Computed values

SevenNet-l3i5 (machine-learned potential) predicts that MgScNO (space group No. 123) has an elastic constant C44 of 116.2 GPa, a Poisson's ratio (Hill average) of 0.221, a longitudinal speed of sound in a polycrystal of 9.116 km/s, a transverse speed of sound in a polycrystal of 5.457 km/s and an elastic Debye temperature of 814.6 K.